the reaction Ti(C6H6)2* → Ti(C6H6)* + C6H6* on Si-terminated C54-TiSi2(111) precovered with 1.7 C6H6 per nm², 1.82 nm² cell by harmonic transition-state theory on r²SCAN+rVV10//rev-vdW-DF2 (remark: the same calculation in rev-vdW-DF2 missed its lab check on clean surfaces' barriers; the path may rise further; any barrier to entering the layer is left out; only an estimate, as no saddle converged; may be too fast, as any rise to the separated fragments isn't counted) -> base-10 logarithm of the reaction probability per incident gas molecule at 300 °C, if not blocked by the layer -0.5
vaporization of solid HgI2 according to 2 HgI2(s) → Hg2I4(g), layer structure, SG P42/nmc, 2 f.u./primitive cell by rev-vdW-DF2 (remark: this method missed its lab check on differences between like compounds; the volume may be wrong, to judge by measurements) -> ΔZPVE (solid → vapor) -1.3 kJ/mol
HfO2 (amorphous, 6.7 surface OH per nm²), surface Hf atom (bonded to 6 O, and to F of the adsorbate; 3.3 Å below the adsorbate-free surface's top heavy atom) beside intact adsorbed CH3F, areal coverage of 0.84 per square nanometer by HSE06 ΔSCF on r²SCAN+rVV10 geometries (remark: its lab check passed, but had no case like this; one small patch, and a learned potential made the glass; less sure for a transition metal in a compound) -> binding energy offset of the hafnium 4f7/2 photoemission peak from the substrate's own peak 0.35 eV
hydroxylated α-Al2O3(1-102) slab bearing 4.1 terminal and 4.1 bridged OH per square nanometer of surface, band of the Al-O stretch of O bonded to three Al and Hf (mixed with the Al-O stretch of OH bonded to Al; one mode per cell) at the reacting site after the step O-H* + HfCl4 → O-HfCl3* + HCl, 1.2 nm² surface cell by GGA-PBEsol (remark: not checked against measurements; the product may have lower forms; less sure, as it couples to atoms that were held) -> IR intensity per cell from the dynamic dipole normal to the surface 20 km/mol
diamond cubic Si (Fd-3m), C on Si's site next to C on Si's site, net spin 1 μB at charge -1 and 0 μB at charge -2 by HSE06 hybrid DFT (remark: the pair isn't bound at some charges; from an extrapolated curve; such barriers missed their lab check, and real ones can be far lower) -> classical hole trapping barrier from configuration-coordinate potential energy curves, defect charge -2 before capture 2.48 eV
Si0.5Ge0.5(100), with OH on each dimer's Si and H on its Ge, on alternate sides of the row, band of the bend of OH bonded to Si (mixed with the Si-O stretch of OH bonded to Si; motion of the slab's own bonds; 2 modes per cell) at the reacting site after the step O-H* + MoO2Cl2 → O-MoO2Cl* + HCl, 1.2 nm² cell by r²SCAN+rVV10 (remark: one random arrangement of the alloy; the product may have lower forms) -> intensity-weighted ⟨ν̃_harm⟩ 939 cm^-1, harmonic frequency of the deuterated isotopologue (D replacing H) 674 cm^-1
HCN* → CH* + N* on Ir(111) with 3.9 × 10¹⁴ N atoms/cm² present beforehand, supercell area of 1.03 nm² by r²SCAN+rVV10//rev-vdW-DF2 (remark: not checked against measurements) -> ΔE_rxn (species adsorbed separately) -0.40 eV
wurtzite GaN (P63mc), Ca on Ga's site next to Zn on Ga's site, charge -1, spin 1/2, about Cs symmetry, nucleus: Ca with 4 N at 2.21 to 2.26 Å, part of the defect, 2.23 Å from the atom with the most spin by HSE06 hybrid DFT (remark: the isotropic part lacks core polarization) -> ⁴³Ca hyperfine tensor eigenvalue of smallest absolute value -11.9 MHz, intermediate-magnitude principal value of the ⁴³Ca hyperfine tensor -12.0 MHz, largest-magnitude principal value of the ⁴³Ca hyperfine tensor -32.2 MHz
clean Cu(111) surface, surface Cu atom (bonded to 9 Cu, and to Mo of the adsorbate; 0.2 Å below the adsorbate-free surface's top heavy atom) beside the adsorbed product of the step MoF6 → MoF5* + F*, areal coverage of 1.14 per square nanometer by RPBE ΔSCF on r²SCAN+rVV10 geometries (remark: its lab check passed, but had no case like this; may be in another magnetic state; the product may have lower forms) -> binding energy of the Cu 2p3/2 photoemission line (zero at the Fermi level, calibrated using one measured line) 932.66 eV, binding energy offset of the copper 2p3/2 photoemission peak from the substrate's own peak -0.15 eV
a-InGaZnO (In:Ga:Zn = 2:3:1), In atom (bonded to 5 O at 2.08 to 2.31 Å), quenched sample no. 8, free of defects by HSE06 on r²SCAN geometries (remark: such values missed their lab check, which had only other elements; a learned potential made the glass) -> ¹¹⁵In nuclear quadrupole coupling constant (C_Q) -194 MHz
surface reaction H2O* → OH* + H* over Rh(111) at a Me-amd coverage of 2.5 per nm², 1.57 nm² cell, Me-amd: N,N'-dimethylacetamidinate by optB88-vdW//rev-vdW-DF2 (remark: not checked against measurements) -> ΔE_rxn (species adsorbed separately) 0.06 eV
α-cristobalite SiO2(101) with 4.9 single silanols per nm², reaction O-SiCl3* + N2H4 → O-SiCl2(NHNH2)* + HCl (co-reactant's ligand exchange; following O-H* + SiCl4 → O-SiCl3* + HCl; the grafted Si is bonded to one O of the surface), 1.63 nm² cell by transition-state theory on HSE06-D3(BJ)//r²SCAN+rVV10 (remark: r2SCAN+rVV10 missed its lab check on barriers; a lower path may exist; the products lie above the transition state) -> log_10 k(400 °C) for barrier crossing by the adsorbed reactant (k in s⁻¹) 7.9
indium zinc oxide (amorphous, 1 In per 2 Zn), O atom (bonded to 2 In and 2 Zn; 3.35 Å from the defect) at an O vacancy (charge 0; the missing O was bonded to 2 In and 1 Zn; nearest metals In at 1.6 Å, Zn at 1.6 Å, In at 2.1 Å, Zn at 2.9 Å and Zn at 3.2 Å) by LAK on r²SCAN geometries (remark: such values missed their lab check; a learned potential made the glass) -> ¹⁷O quadrupolar coupling constant C_Q -3.40 MHz
transition state for hydrolysis of the Al-N bond of the Al(NH2)2(NH3)-NHAl(NH2)2(NH3) cluster model of AlN in water, 3 further explicit waters, in pure water, hydrolysis; at this point: Al-N breaks by ωB97M-V/SMD//B3LYP-D4 -> Al-N Wiberg bond order (bond to the leaving group) 0.13, central Al atomic charge (IAO) 1.38 e, net atomic charge of the leaving N from IAO population analysis -1.05 e
monoclinic ZrO2 (P21/c), Mg on Zr's site next to interstitial H, charge 0, spin 1/2, about C1 symmetry, nucleus: Zr with 7 O at 2.08 to 2.19 Å, 2.08 Å from the atom with the most spin by HSE06 hybrid DFT (remark: this charge is never the stable one; the isotropic part is numerically unsure by about 3 MHz; the isotropic part lacks core polarization) -> smallest-magnitude principal value of the ⁹¹Zr hyperfine tensor 12.4 MHz, zirconium-91 principal hyperfine coupling (intermediate in magnitude) 13.8 MHz, A(⁹¹Zr) principal value (largest in magnitude) 14.5 MHz
amorphous In-Ga-Zn oxide (In:Ga:Zn = 10:1:1), In atom (bonded to 5 O at 2.06 to 2.30 Å), defect-free, quenched sample 6 by HSE06 on r²SCAN geometries (remark: such values missed their lab check, which had only other elements; a learned potential made the glass) -> ¹¹⁵In nuclear quadrupole coupling constant (C_Q) -202 MHz